Simulation summary

According to PBEsol, NbZrSc4Ba2O12 (Pm, No. 6) has a mean Nb-site bond distance (CN = 8) of 2.214 Å.
At the PBE level, W4Nb (C2/m, No. 12) shows a mean Nb-site bond distance (CN = 8) of 2.783 Å.